Crystal & Symmetry & Functional & Formation energy [eV/atom] \\
\hline
NiGe$_3$S$_2$Te$_2$ & R$\bar{3}$m, #166 & MACE-MPA-0 (machine-learned potential) & -0.04 \\